cubic Mg<sub>2</sub>YAg in No. 216 | HSEsol | density of states within about 0.2 eV of the Fermi level 0.446 states/eV per atom | mean Fermi velocity 5.383 10⁵ m/s
orthorhombic BaHgZn<sub>2</sub>Ga in No. 44, under 2 GPa | HSE | density of states within about 0.2 eV of the Fermi level 0.438 states/eV per atom